Calculated properties

r²SCAN on r²SCAN+rVV10 geometries run on amorphous ZrSiO4 network, one Ne atom (remark: not checked against measurements; a learned potential made the glass) finished: median over 5 cells of the minimum solution energy (relative to the free gas, negative if bound) = 0.04 eV